## Cl-substituted bixbyite In₂O₃(111) (initially bare, 1.7 O nm⁻² replaced, 2 Cl for each), removal of one surface atom as InCl3(g), 1.78 nm² surface cell
r2SCAN+rVV10 results
remark: not checked against measurements; an upper bound
removal energy (at the easiest site found, with any ligands taken from the surface): 6.32 eV

## single Li adatom on freestanding monolayer graphene with a divacancy edged by 4 alternating N and O dopants, as-landed position, N_sheet = 70 with PBC
r2SCAN+rVV10 results
work function (on the atom's side): 3.76 eV